Compound	Space group	Theory	Occupied Te 5p band centre relative to the VBM [eV]	S 3p PDOS per atom integrated over occupied states	Occupied S 3p band centre relative to the VBM [eV]
CaYAgTe2S	Cmcm	r2SCAN+rVV10	-2.26	5.0	-3.37